## simple cubic Sb
WC results
average electron speed at the Fermi level: 15.82 10⁵ m/s

## Mg3Cd3SeTe5 [P3m1]
PBEsol results
elastic stiffness constant C13: 28.41 GPa
elastic stiffness constant C33: 64.88 GPa
elastic stiffness constant C44: 10.67 GPa
Poisson's ratio (Voigt–Reuss–Hill average): 0.360
aggregate compressional wave velocity VP: 3.450 km s⁻¹
polycrystalline transverse sound velocity: 1.615 km s⁻¹

## LiBiSe2 [P4mm]
LDA results
cell volume per atom: 23.5 Å³ per atom

## Pb2SbNbO6 [P4/mmm]
PBEsol results
density of states within about 0.2 eV of the Fermi energy: 0.224 states/eV per atom

## MoSi2-type AlAu2
CHGNet 0.3.0 (machine-learned potential) results
cell volume per atom: 17.2 Å³ per atom

## strontium manganese ruthenium oxide (Sr3MnRuO6) [R-3c]
PBE+U results
largest on-site spin moment: 4.520 μB

## indium selenide (InSe), 2D form, +1% biaxial strain in its plane
WC results
theoretical smallest direct gap: 1.245 eV

## NbPt2SeTe5 [P3m1]
r2SCAN results
remark: doubtful: it includes the strain energy of another functional's geometry
ΔEf: -0.46 eV atom⁻¹

## TaW7 [C2/m], -2.25% biaxial strain in the (001) plane
GFN1-xTB (tight binding) results
cell volume per atom: 16.3 Å³ per atom

## AuSbSe2 [P3m1]
PBEsol results
remark: doubtful
density of states within about 0.2 eV of the Fermi energy: 0.021 states/eV per atom

## fluorite TiO2 [Fm-3m]
PET-OMAD-S (machine-learned potential) results
total energy with respect to the Pbcn structure: 235.8 meV/atom

## potassium manganese chloride (K3Mn2Cl7) [I4/mmm]
HSE06 results
theoretical energy band gap: 4.11 eV